According to PBEsol ΔSCF on r2SCAN+rVV10 geometries, a C atom (in C3H9Si; bonded to 3 H and Si; one of 3 alike) of reacted SiMe3Cl (split into C3H9Si (on O) and Cl (on In)) on In₂O₃(111) (bixbyite, hydroxylated, bridging OH: 3.4 nm⁻²) (coverage 0.56 per nm²) (remark: not checked against measurements; other products may be lower) has a C 1s core-electron binding energy shift (ΔCEBE) from the C site with 3 H and one Si as bonded neighbours in an isolated SiMe3Cl molecule of -2.26 eV.
According to PBEsol ΔSCF on r2SCAN+rVV10 geometries, a C atom (in C2H5Zn; bonded to 2 H, C and Zn) of the adsorbed product of the step ZnEt2 → ZnEt* + Et* on pristine copper (100) substrate (coverage 0.99 per nm²) (remark: not checked against measurements; the product may have lower forms) has a core-level C 1s binding-energy shift (relative to C bonded to 2 H, C and Zn in gaseous ZnEt2, after adding the adsorbate-free surface's work function) of -1.66 eV.